First-principles data

RPBE-D3(0) on r2SCAN+rVV10 geometries predicts that one F atom on free-standing monolayer h-BN with a single B vacancy (remark: r2SCAN+rVV10 missed the one such barrier measured; only between two bound sites, not for getting free; leaving the opening costs more; partly strain, at r2SCAN+rVV10's lattice constant) has a sheet-crossing barrier Eb referenced to the landing site of 1.07 eV.